First-principles data

The neutral Ca vacancy in tetragonal CaAu2Si2 [#139] (supercell of 25 atoms) was studied in r²SCAN+SOC, where its density of states within about 0.4 eV of the Fermi level equals 0.339 states/eV per atom.
Within DFT-HSE06, orthorhombic Sc2In2GaN5(010) surface [#71] (thickness t = 9.1 Å) is found to have an ionization potential of 4.6 eV.
Within DFT-PBEsol, a neutral S interstitial in monoclinic MgZn7SSe7 [#8] (relative to the pure elements, supercell of 32 atoms) is found to have a formation energy of 1.6 eV.
The neutral Nb vacancy (site 5 of 5) in tetragonal Nb14WFe [#123] (supercell of 32 atoms) was studied in DFT-r2SCAN, where its density of states within about 0.4 eV of the Fermi level equals 1.052 states/eV per atom, its spin polarisation near the Fermi level equals -3.11 %, its net spin moment of the cell equals 2.102 μB and its largest spin moment on one atom equals 2.699 μB.
Within r²SCAN+D3(BJ)-ATM, Ga substituting for Zn (site 2 of 2) in tetragonal BeHgZn2Te4 [#82] (1 of 10 replaced) is found to have a substitution energy of 1.3 eV.
Within DFT-PBEsol, hexagonal MgGa(11-20) surface [#187] (thickness t = 9.5 Å) is found to have a surface energy of 0.8 J/m2.
Within DFT-r2SCAN, the neutral Au vacancy (8-fold site) in tetragonal Sr4Au3Bi [#139] (supercell of 32 atoms) is found to have a mean outward shift of the defect site's first shell of neighbours of 0.058 Å and a largest shift of a host atom of 0.300 Å.
Within DFT-PBEsol, orthorhombic Mg2YAu [#63] is found to have an elastic Debye temperature of 231.4 K.
FeCoNi3 [I4mm] was studied in PBEsol+DMFT, where its largest lasting moment of a d shell in the paramagnet equals 2.148 μB and its largest instantaneous moment of a d shell equals 2.574 μB.
Within MS0, the (100) surface of Ag3Sn [I4/mmm] (6.3 Å film) is found to have a work function of 4.3 eV.
cubic Ba2TbSbO6(110) surface [#225] (thickness t = 8.9 Å) was studied in DFT-PBEsol, where its mean distance to the nearest neighbour equals 2.141 Å, its distance between the film's outermost nuclei equals 8.390 Å and its shortest distance between two atoms equals 1.918 Å.
A neutral Fe-on-Mg antisite in MgFe2 [Fd-3m] (24-atom cell, Mg-rich) was studied in SevenNet-l3i5 (machine-learned potential), where its formation energy equals -0.2 eV.
The neutral Sn vacancy in tetragonal Tl2MnSnTe4 [#121] (supercell of 32 atoms) was studied in N12 (remark: not the ground state), where its net spin moment of the cell equals 16 μB and its largest spin moment on one atom equals 4.001 μB.
Within AM05+U, Zr substituting for Y in trigonal Y3Pt2Au3 [#157] (1 of 9 replaced) is found to have a density of states within about 0.4 eV of the Fermi level of 0.575 states/eV per atom.
Within vdW-DF2, Fe substituting for Ti in half-Heusler TiPtGe [F-43m] (1 in 8) (remark: doubtful: it includes the strain energy of another functional's geometry) is found to have a substitution energy of 2.5 eV.
Within N12, rhombohedral YAlCO(11-20) surface [#166] (thickness t = 8.6 Å) is found to have an ionization potential of 2.9 eV.
orthorhombic NbSn2 [#70] was studied in optB88-vdW, where its density of states within about 0.4 eV of the Fermi level equals 0.547 states/eV per atom.
Within HISS+SOC, cubic TiIrZn2(110) surface [#216] (thickness t = 8.6 Å) (remark: doubtful: the cells may differ in a second way, such as a distortion that only some of them made, so their differences needn't come from the stated change) is found to have a work function of 4.4 eV.
Mg substituting for Ag (next to 10 Ag and 2 Pd) in trigonal Pd2Ag7 [#162] (1 of 21 replaced) was studied in SG4 (remark: doubtful), where its density of states within about 0.4 eV of the Fermi level equals 0.385 states/eV per atom.
Neutral antisite Pb on the Te sublattice (site 2 of 3) in triclinic Pb7STe6 [#2] (supercell of 28 atoms) was studied in DFT-r2SCAN, where its calculated widest gap near the Fermi level equals 0.282 eV and its calculated gap between filled and empty levels equals 0.000 eV.
Within DFT-HSE06, CsCl-type potassium fluoride(110) surface (thickness t = 11.2 Å) is found to have a mean distance to the nearest neighbour of 2.762 Å, a distance between the film's outermost nuclei of 9.082 Å and a shortest distance between two atoms of 2.748 Å.
monoclinic Ca2FeN2(001) surface [#12] (thickness t = 22.5 Å) was studied in DFT-PBEsol (remark: not the ground state), where its electron affinity equals 1.7 eV.
Within DFT-PBEsol, Cu substituting for Zn (site 2 of 2) in Zr4NiZn3 [P4/mmm] (1 in 12) is found to have a density of states within about 0.4 eV of the Fermi level of 0.804 states/eV per atom.
Within DFT-PBEsol, Co substituting for Rh in Mg3Rh2PdIn3 [P-62m] (1 in 6) is found to have a substitution energy of 1.4 eV.
Within DFT-HSE06, monoclinic strontium metavanadate(110) surface [#12] (thickness t = 10.0 Å) (remark: doubtful: the cells may differ in a second way, such as a distortion that only some of them made, so their differences needn't come from the stated change) is found to have an electron affinity of 3.3 eV.
trigonal CsRbCd2P2 [#164] was studied in PET-MAD-S 1.6 (machine-learned potential), where its bulk modulus equals 32 GPa.
hexagonal Hf3Ir2RhAl3(10-10) surface [#189] (thickness t = 12.4 Å) was studied in DFT-r2SCAN, where its density of states within about 0.2 eV of the Fermi level equals 0.589 states/eV per atom.
Within DFT-PBEsol, monoclinic Sc3AsTe3(010) surface [#11] (thickness t = 7.9 Å) is found to have an electron affinity of 4.5 eV.
Ni substituting for Li in antifluorite dilithium oxide (1 of 32 replaced) was studied in PBEsol+U, where its net spin moment of the cell equals 1 μB and its largest spin moment on one atom equals 1.041 μB.
Within BEEF-vdW, tetragonal TiVN(100) surface [#129] (thickness t = 7.5 Å) is found to have a density of states within about 0.2 eV of the Fermi level of 0.802 states/eV per atom.
Fe4Rh5Cu [P4/mmm] was studied in DFT-PBEsol, where its formation energy equals 0.0 eV/atom.
Within DFT-HSE06, the (10-10) surface of Ti6AuAs2 [P-62m] (6.1 Å film) is found to have a density of states within about 0.2 eV of the Fermi level of 0.887 states/eV per atom.